Computed values

compound; space group; system; theory; remark; result
TaVNi₆; Cmmm, no. 65; -; PBEsol; -; electronic density of states near the Fermi level (within about 0.2 eV) 0.553 states/eV per atom
Ta₃W₅; Im3̄m, no. 229; -; HSE06; -; electronic density of states near the Fermi level (within about 0.2 eV) 0.392 states/eV per atom
Ti₆C; P3̄1m, no. 162; lattice parameters set to Ti₆N values; r2SCAN+rVV10; -; electronic density of states near the Fermi level (within about 0.2 eV) 0.724 states/eV per atom
MoPt₃; I4/mmm, no. 139; -; r2SCAN; -; "electronic density of states near the Fermi level (within about 0.2 eV) 0.717 states/eV per atom; mean carrier speed at the Fermi energy 4.585 10⁵ m/s"
Fe₂Co; P3̄m1, no. 164; under biaxial strain of -3% in the (0001) plane; r2SCAN; -; "electronic density of states near the Fermi level (within about 0.2 eV) 0.299 states/eV per atom; spin polarisation of the electronic states near the Fermi level -19.50 %; highest spin magnetic moment among all atomic sites 2.928 Bohr magnetons; elastic strain energy 29.67 meV atom⁻¹; avg. in-plane stress (+ = tension) -14.81 GPa"
Mo₄InC₂As; P6̄m2, no. 187; -; r2SCAN; -; electronic density of states near the Fermi level (within about 0.2 eV) 0.571 states/eV per atom
zirconium monosilicide; Fm3̄m, no. 225; -; HSE06; -; "electronic density of states near the Fermi level (within about 0.2 eV) 0.179 states/eV per atom; mean carrier speed at the Fermi energy 5.374 10⁵ m/s"
CoTeI; Pmmn, no. 59; +2.4% uniaxial deformation along [100], cell otherwise fixed; SCAN; -; electronic density of states near the Fermi level (within about 0.2 eV) 0.303 states/eV per atom
fluorite-type PtAl2; Fm-3m; -2.4% uniaxial strain along [111]; PBEsol; -; "electronic density of states near the Fermi level (within about 0.2 eV) 0.392 states/eV per atom; mean carrier speed at the Fermi energy 9.852 10⁵ m/s; elastic strain energy 3.834 meV atom⁻¹; longitudinal stress in uniaxial tension (+) or compression (−) -2.949 GPa"
CdAg; P4/nmm, no. 129; -; rev-vdW-DF2; -; "electronic density of states near the Fermi level (within about 0.2 eV) 0.260 states/eV per atom; mean carrier speed at the Fermi energy 12.74 10⁵ m/s"
CdCo₃Ge₂; P6/mmm, no. 191; -; r2SCAN; -; "electronic density of states near the Fermi level (within about 0.2 eV) 0.548 states/eV per atom; highest spin magnetic moment among all atomic sites 1.187 Bohr magnetons"
Zr₄PdAu; Cmmm, no. 65; -; r2SCAN; -; "electronic density of states near the Fermi level (within about 0.2 eV) 0.575 states/eV per atom; direction-averaged Drude plasma frequency 3.690 eV; direction-averaged ρλ 19.34 10⁻¹⁶ Ω m²"
PdZn₃; P6₃/mmc, no. 194; -; optB86b-vdW; -; electronic density of states near the Fermi level (within about 0.2 eV) 0.293 states/eV per atom
ZrTiSb; P4/nmm, no. 129; -; LDA; -; electronic density of states near the Fermi level (within about 0.2 eV) 0.640 states/eV per atom
PdPt₅Ag₂; Immm, no. 71; under uniaxial strain of +0.8% in the [001] direction; rMS-RPBEl; -; "electronic density of states near the Fermi level (within about 0.2 eV) 0.933 states/eV per atom; elastic strain energy 0.404 meV atom⁻¹; longitudinal stress in uniaxial tension (+) or compression (−) 1.248 GPa"
Sr₂MnO₂Cl₂; I4/mmm, no. 139; under uniaxial strain of +0.8% in the [001] direction; LDA; -; "electronic density of states near the Fermi level (within about 0.2 eV) 0.339 states/eV per atom; spin polarisation of the electronic states near the Fermi level -73.47 %; highest spin magnetic moment among all atomic sites 3.814 Bohr magnetons"
CaZrGa; P4/nmm, no. 129; -; r2SCAN; -; "electronic density of states near the Fermi level (within about 0.2 eV) 0.664 states/eV per atom; direction-averaged Drude plasma frequency 3.114 eV; Drude plasma frequency for light polarized in the basal plane 3.698 eV; ωp ∥ c 1.319 eV; direction-averaged ρλ 20.57 10⁻¹⁶ Ω m²; (ρλ)_ab 14.73 10⁻¹⁶ Ω m²"
BaMgCu₂Si₂; P3̄m1, no. 164; -; HSE06; -; electronic density of states near the Fermi level (within about 0.2 eV) 0.391 states/eV per atom
InGa3AsBi3; R3m; on the lattice of InGa3AsSb3; r2SCAN; -; electronic density of states near the Fermi level (within about 0.2 eV) 0.093 states/eV per atom
Zr₆GaGe; P6̄m2, no. 187; -; N12; doubtful; electronic density of states near the Fermi level (within about 0.2 eV) 0.648 states/eV per atom
ZrNb2C2; R-3m; -; HSE03; -; electronic density of states near the Fermi level (within about 0.2 eV) 0.217 states/eV per atom
ZrIrAgAl; F-43m; -; PBEsol+SOC; -; electronic density of states near the Fermi level (within about 0.2 eV) 0.697 states/eV per atom
MoFe₅; C2/m, no. 12; -; vdW-DF-cx; -; "electronic density of states near the Fermi level (within about 0.2 eV) 0.776 states/eV per atom; spin polarisation of the electronic states near the Fermi level 15.08 %; highest spin magnetic moment among all atomic sites 2.236 Bohr magnetons"
LaScSbTe; R3m, no. 160; lattice parameters set to LaYSbTe values; PBEsol; -; "electronic density of states near the Fermi level (within about 0.2 eV) 0.526 states/eV per atom; mean carrier speed at the Fermi energy 4.866 10⁵ m/s; direction-averaged Drude plasma frequency 3.605 eV; Drude plasma frequency for light polarized in the basal plane 3.519 eV; ωp ∥ c 3.770 eV; direction-averaged ρλ 20.83 10⁻¹⁶ Ω m²"